DFT results

| formula | symmetry | case | theory | volume [Å³ per atom] |
|---|---|---|---|---|
| TaWMoN3 | P3m1, no. 156 | (0001) in-plane biaxial strain of +2% | PET-MAD-S 1.6 (machine-learned potential) | 10.6 |
| LiAgF2 | I-42d, no. 122 | - | DFT (PBE) | 13.9 |